DFT results

formula & symmetry & functional & result \\
\hline
orthorhombic ordered Rb2Al1.5In1.5 & Imm2, no. 44 & HSE06 & density 3.581 g/cm³; mean distance to the nearest neighbour 3.109 Å; lattice constant a 6.791 Å; lattice constant b 15.76 Å; lattice constant c 6.650 Å; mean distance from In to its 4 nearest neighbours 2.846 Å \\
Na2LiLu3Rh3Sb3 & Imm2 & r2SCAN & density 9.400 g/cm³; mean distance to the nearest neighbour 2.847 Å; lattice constant a 4.703 Å; lattice constant b 14.11 Å; lattice constant c 6.667 Å; mean distance from Li to its 8 nearest neighbours 2.845 Å \\
monoclinic Rb2Na2Pb4SbAs3 & Cm, no. 8 & PBEsol & density 5.954 g/cm³; mean distance to the nearest neighbour 2.943 Å; lattice constant a 24.93 Å; lattice constant b 4.345 Å; lattice constant c 7.510 Å; β of the conventional cell 107.3 ° \\
monoclinic Ag7InSn2 & C2/m, no. 12 & r2SCAN & density 9.570 g/cm³; mean distance to the nearest neighbour 2.946 Å; lattice constant a 15.53 Å; lattice constant b 4.145 Å; lattice constant c 6.087 Å; β of the conventional cell 101.2 ° \\
tetragonal ordered Cd0.8Zn0.2Se & I-4, no. 82 & HSE06 & density 5.452 g/cm³; mean distance to the nearest neighbour 2.566 Å; lattice constant a 9.566 Å; lattice constant c 6.057 Å; mean distance from Se to its 4 nearest neighbours 2.623 Å \\
rhombohedral Ti3CrCuTe8 & R3m, no. 160 & r2SCAN & density 6.048 g/cm³; mean distance to the nearest neighbour 2.660 Å; lattice constant a 7.865 Å; lattice constant c 19.68 Å; mean distance from Ti to its 6 nearest neighbours 2.786 Å; mean distance from Cr to its 6 nearest neighbours 2.766 Å \\
Ba3Sr2SnS6 & C2 & HSE06 & density 4.151 g/cm³; mean distance to the nearest neighbour 2.980 Å; lattice constant a 7.619 Å; lattice constant b 13.20 Å; lattice constant c 7.565 Å; β of the conventional cell 109.1 ° \\
triclinic K3ScH4F2 & P-1, no. 2 & HSE06 & density 1.868 g/cm³; mean distance to the nearest neighbour 2.204 Å; lattice constant a 6.218 Å; lattice constant b 6.290 Å; lattice constant c 6.365 Å; mean distance from F to its nearest neighbour 2.002 Å \\